Crystal  Space group  System  Method  Remark  Result
Hf2CoSn  P21/m  (010) surface, 7.2 Å film  HSEsol+SOC  doubtful: it includes the strain energy of another functional's geometry  surface energy σ 1.9 J/m^2
AlGa2Ag3SeS5  #1  -  DFT-PBEsol  -  calculated band gap 1.1 eV